First-principles data

At the r²SCAN level, Ba2HfTiO6 [Fm-3m] shows a density of 7.29 g/cc and a cohesive energy per atom of 6.74 eV atom⁻¹.